| compound | functional | remark | binding energy of the free neutral atom to the sheet (positive if bound) [eV] |
|---|---|---|---|
| K_ads on free-standing monolayer penta-PdSe<sub>2</sub> | hybrid DFT (HSE06) | not checked against measurements | 1.72 |
| cobalt adatom on free-standing single-layer 1T-SnS<sub>2</sub> | hybrid DFT (HSE06) | the adatom has sunk in, nearly as a split interstitial; not checked against measurements | 2.98 |